Computed values

MgZn3O4 (space group Pmm2, no. 25) (uniaxial strain ε = +0.8% along [100]) was studied in PBE, where its average electron effective mass equals 0.20 m_0.
Within PET-OMAD-S+D3(BJ) (machine-learned potential), WMoS2Te2 (space group P-6m2, no. 187) ([0001] axis strained by +1%, remaining dimensions unchanged) (remark: without LO-TO splitting) is found to have a top zone-centre optical mode of 425 cm⁻¹.
Within PET-OMat-S (machine-learned potential), YScInN3 (space group Imm2, no. 44) (+1.8% shear deformation between [001] and [100]) is found to have a strain-induced change in total energy of 0.818 meV atom⁻¹ and a τ_shear of 1.075 GPa.
Within PBEsol, RuCoNi (space group P3m1) (+2% biaxial strain in the (0001) plane) (remark: doubtful) is found to have a density of states within about 0.2 eV of the Fermi energy of 1.478 states/eV per atom, a maximum local spin moment of 1.390 μ_B and a strain-induced change in total energy of 15.22 meV atom⁻¹.